- CHNC(CH3)NC adsorbed on Ru(10-15): rev-vdW-DF2 minimum adsorbate–surface C–Ru distance 1.97 Å, minimum adsorbate–surface N–Ru distance 2.07 Å, longest C-N bond length in the adsorbate 1.41 Å, C–C bond length in the adsorbate 1.49 Å